{"compound": "NH on NH-precovered Ru(0001) (precoverage 5.9 nm⁻²)", "system": "slab area 1.02 × 10⁻¹⁴ cm² per cell", "method": "rev-vdW-DF2", "net Bader charge on the adsorbate [e]": -0.65, "work function change on adsorption [eV]": -0.17, "highest harmonic wavenumber of the adsorbate [cm-1]": 3375}